Benchmark for SmRh2Ge2 (I4/mmm)

Lattice constant c
- lab: 10.305 Å (CeAl2Ga2 type)
- calculated, GGA-PBEsol: 10.46 Å

Lattice constant a
- lab: 4.125 Å (CeAl2Ga2 type)
- calculated, GGA-PBEsol: 4.117 Å